DFT results

## Al1 Mn1 V4 (P4/mmm), (1 1 0) surface plane, 4.2 Å slab
r2SCAN results
specific surface energy: 2.49 J/m2

## Cl6 Hg1 Rb1 Tl1 (P312), (11-20) surface plane, 3.4 Å slab
HISS results
remark: doubtful: it includes the strain energy of another functional's geometry
specific surface energy: 0.07 J/m2

## Ru1 Ti4 (R-3m), (10-10) surface plane, 8.9 Å slab
r2SCAN results
specific surface energy: 2.42 J/m2

## Al3 Zr5 (I4/mcm), (1 0 1) surface plane, 9.6 Å slab
MACE-MPA-0 (machine-learned potential) results
specific surface energy: 1.61 J/m2

## PdZnF6 (R-3), (11-20) surface, 12.5 Å film
r2SCAN results
specific surface energy: 0.82 J/m2

## CuAlSSe (Cc), (010) surface, 15.3 Å film
HSE06 results
specific surface energy: 0.50 J/m2

## P1 Se3 Sr1 (P21/c), (1 0 0) surface plane, 11.5 Å slab
r2SCAN results
remark: doubtful: it includes the strain energy of another functional's geometry
specific surface energy: 0.25 J/m2

## As1 In2 Sb1 (C2/m), (0 1 0) surface plane, 10.1 Å slab
PET-OMAD-S (machine-learned potential) results
specific surface energy: 0.50 J/m2

## Ge1 Sc1 (I41/amd), (0 0 1) surface plane, 10.0 Å slab
HSE06 results
remark: doubtful: it includes the strain energy of another functional's geometry
specific surface energy: 1.07 J/m2

## TaNb2Mo3 (Cmm2), (010) surface, 11.4 Å film
r2SCAN results
specific surface energy: 2.67 J/m2

## SrHN (Pnma), (010) surface, 9.7 Å film
PET-OMat-S (machine-learned potential) results
specific surface energy: 0.74 J/m2

## Ir2 Ru1 W3 (P4/mmm), (1 0 1) surface plane, 8.0 Å slab
PET-OMat-S (machine-learned potential) results
specific surface energy: 2.98 J/m2

## F5 K1 Zr1 (Immm), (1 0 0) surface plane, 10.4 Å slab
PBEsol results
specific surface energy: 0.29 J/m2

## N1 O2 Ti6 (P-31m), (11-20) surface plane, 7.7 Å slab
PBEsol+U results
remark: doubtful: it includes the strain energy of another functional's geometry
specific surface energy: 2.78 J/m2

## ZrAu (P4/nmm), (101) surface, 12.2 Å film
MS-PBEl results
remark: doubtful: it includes the strain energy of another functional's geometry
specific surface energy: 1.91 J/m2

## Au3 Pd2 Sn2 (C2/m), (1 0 0) surface plane, 9.2 Å slab
r2SCAN+SOC results
remark: doubtful: it includes the strain energy of another functional's geometry
specific surface energy: 0.87 J/m2

## L12 PtNi3 (Pm-3m), (311) surface, 6.5 Å film
PET-OMat-S (machine-learned potential) results
specific surface energy: 2.24 J/m2

## Li2CaAg2P2 (R-3m), (10-11) surface, 7.3 Å film
HSE06 results
remark: doubtful: it includes the strain energy of another functional's geometry
specific surface energy: 0.84 J/m2

## NdRh2B2C (I4/mmm), (100) surface, 5.7 Å film
PET-OMat-S (machine-learned potential) results
specific surface energy: 1.75 J/m2

## Ge1 Zr2 (I4/mmm), (1 0 0) surface plane, 7.8 Å slab
PBEsol results
specific surface energy: 2.01 J/m2

## P1 Te1 Y2 (R-3m), (11-20) surface plane, 4.1 Å slab
r2SCAN+SOC results
remark: doubtful: it includes the strain energy of another functional's geometry
specific surface energy: 1.03 J/m2

## Mo4 Ni1 Ta5 (P4/mmm), (1 0 1) surface plane, 9.4 Å slab
r2SCAN results
specific surface energy: 3.31 J/m2

## Co1 Ge3 La1 (I4mm), (1 0 0) surface plane, 8.6 Å slab
HSE03 results
remark: doubtful: it includes the strain energy of another functional's geometry
specific surface energy: 1.10 J/m2

## Ca2NiC2 (P-3m1), (010) surface, 4.4 Å film
vdW-DF-C09 results
remark: doubtful: it includes the strain energy of another functional's geometry
specific surface energy: 1.05 J/m2

## HfNb2WN4 (P-6m2), (11-20) surface, 7.4 Å film
PBEsol results
specific surface energy: 2.37 J/m2

## Ca1 Co2 P1 Si1 (I4mm), (1 0 0) surface plane, 7.6 Å slab
LDA results
remark: doubtful: it includes the strain energy of another functional's geometry
specific surface energy: 1.95 J/m2

## Au4 Hf1 Sc1 (C2/m), (0 1 0) surface plane, 7.0 Å slab
PET-OMat-S (machine-learned potential) results
specific surface energy: 1.66 J/m2

## Ag1 Cl3 Mg1 (P21/m), (0 1 0) surface plane, 13.0 Å slab
HSE06 results
remark: doubtful: it includes the strain energy of another functional's geometry
specific surface energy: 0.19 J/m2

## Cr1 F6 La1 (Fm-3m), (0 0 1) surface plane, 8.4 Å slab
PBEsol+U results
specific surface energy: 0.55 J/m2

## Ni1 Si1 Zr1 (P63mc), (11-20) surface plane, 4.0 Å slab
HSE06 results
remark: doubtful: it includes the strain energy of another functional's geometry
specific surface energy: 2.31 J/m2

## Ca2CuO3 (Immm), (100) surface, 6.5 Å film
r2SCAN results
specific surface energy: 1.49 J/m2

## Mg2CdO3 (Cc), (010) surface, 15.1 Å film
r2SCAN+D3(BJ)-ATM results
specific surface energy: 1.40 J/m2